ErIrGe3 [#107] / BEEF-vdW / magnetic moment per atom: 0.48 μB/atom
CoNiPt2 [#47], (2,2) superlattice / DFT (r2SCAN) (remark: doubtful: it includes the strain energy of another functional's geometry) / heat of formation: -0.14 eV atom⁻¹
IrCoGe [P4/nmm] / DFT (r2SCAN) / calculated density: 13.38 g/cm³ / avg. NN distance r_NN: 2.420 Å / lattice parameter a: 3.644 Å / cell length c: 6.055 Å / Ge–neighbour distance averaged over the 9 closest atoms: 2.507 Å
TiRh4ZnCdAl [P4mm], 2 + 2 superlattice / DFT (r2SCAN) / atomic volume: 14.3 A^3/atom
dichromium phosphide (Cr2P) [#225] / hybrid DFT (HSE06) / magnetic moment per atom: 2.12 μB/atom
TaMnO2F4 [#123], (2,2) superlattice / DFT (PBEsol) (remark: not the ground state) / magnetic moment per atom: 0.46 μB/atom
silicon phosphide (SiP), two-dimensional structure, bilayer, 180° twist, P above a hollow site / DFT (LDA) / ionization potential: 5.43 eV
BaCuSi2 [#63] / hybrid DFT (HSE06) / heat of formation: -0.24 eV atom⁻¹